Calculated properties

Formula, Space group, Case, Theory, Remark, Initial-state Mo 3d binding-energy shift from the perfect crystal (one atom 1.7 Å from the defect's centre) [eV], Initial-state S 2p binding-energy shift from the perfect crystal (mean over 2 atoms 2.7 Å from the defect's centre) [eV], "Initial-state Mo 3d binding-energy shift from the perfect crystal (one atom 2.8 Å from the defect's centre, the lower in value of 2 sorts there) [eV]", "Initial-state Mo 3d binding-energy shift from the perfect crystal (one atom 2.8 Å from the defect's centre, the higher in value of 2 sorts there) [eV]", Initial-state S 2p binding-energy shift from the perfect crystal (mean over 2 atoms 3.4 Å from the defect's centre) [eV], "Initial-state Mo 3d binding-energy shift from the perfect crystal (one atom 3.6 Å from the defect's centre, the lower in value of 2 sorts there) [eV]"
molybdenite (MoS2), P6_3/mmc, "defect pair of fluorine substituting for sulfur and phosphorus substituting for sulfur, 2H, expt. lattice, 0 charge state", r2SCAN meta-GGA, "such values missed their lab check, which had only other elements", -0.01, 0.01, -0.29, 0.33, 0.00, -0.30